Simulation summary

single Cr adatom on free-standing pristine monolayer h-BN under 6% biaxial tensile strain by HSE06+rVV10 on r2SCAN+rVV10 geometries (remark: not checked against measurements; assumes that the spin changes freely) -> through-plane migration barrier across the sheet from the landing site 4.30 eV
one Sn atom on a free-standing octahedral (1T) ZrS2 monolayer missing one S atom from its upper face by rev-vdW-DF2 on r2SCAN+rVV10 geometries (remark: not checked against measurements; assumes that the spin changes freely) -> energy barrier for penetration through the sheet from above, measured from the landing site 3.19 eV, penetration barrier from below, relative to the landing site 2.48 eV
individual Au atom on a free-standing 1H-TaS2 membrane with a single-atom Ta vacancy by rev-vdW-DF2 (remark: not checked against measurements; a trap on the path costs more to leave; leaving the opening costs more) -> through-plane migration barrier across the sheet from the landing site 0.24 eV
one W atom on free-standing monolayer 1H-WS2 with a vacancy of one W and all its six S neighbours by rev-vdW-DF2 on r2SCAN+rVV10 geometries (remark: not checked against measurements; the empty opening is metastable; assumes that the spin changes freely; leaving the opening costs more) -> through-plane migration barrier across the sheet from the landing site 0.43 eV
one ruthenium atom on an unsupported GaSe monolayer with one selenium vacancy on the upper side by HSE06+rVV10 on r2SCAN+rVV10 geometries (remark: not checked against measurements; a trap on the path costs more to leave; from below, a trap on the path costs more to leave; the highest hop lies on one face, not in the crossing; assumes that the spin changes freely; leaving the opening costs more) -> energy barrier for penetration through the sheet from above, measured from the landing site 2.78 eV, penetration barrier from below, relative to the landing site 0.11 eV
one Sc atom on free-standing pristine monolayer 1H-TaS2 by RPBE on rev-vdW-DF2 geometries (remark: not checked against measurements) -> through-plane migration barrier across the sheet from the landing site 4.10 eV
one Sb atom on free-standing monolayer 1H-MoS2 with Nb in place of one Mo by RPBE on r2SCAN+rVV10 geometries (remark: not checked against measurements; assumes that the spin changes freely) -> through-plane migration barrier across the sheet from the landing site 6.85 eV
single Ag atom on suspended single-layer 1H-WSe2 with one V_Se in the top face by HSE06+rVV10 on r2SCAN+rVV10 geometries (remark: not checked against measurements) -> energy barrier for penetration through the sheet from above, measured from the landing site 5.89 eV, penetration barrier from below, relative to the landing site 4.05 eV
single Pb atom on suspended single-layer 1H-WSe2 with one V_Se in the top face by r2SCAN+rVV10 (remark: not checked against measurements) -> energy barrier for penetration through the sheet from above, measured from the landing site 7.19 eV, penetration barrier from below, relative to the landing site 5.09 eV
free-standing pristine h-BN monolayer with one Ni adatom by HSE06+rVV10 on r2SCAN+rVV10 geometries (remark: not checked against measurements) -> through-plane migration barrier across the sheet from the landing site 5.88 eV
one Bi atom on free-standing monolayer 1H-MoS2 with a 21.8° tilt boundary of pentagons and heptagons, with Mo-Mo bonds by r2SCAN+rVV10 (remark: not checked against measurements) -> through-plane migration barrier across the sheet from the landing site 3.82 eV
single Sn atom on suspended single-layer 1H-MoS2 with one V_S in the top face by HSE06+rVV10 on r2SCAN+rVV10 geometries (remark: not checked against measurements; assumes that the spin changes freely) -> energy barrier for penetration through the sheet from above, measured from the landing site 6.92 eV, penetration barrier from below, relative to the landing site 5.13 eV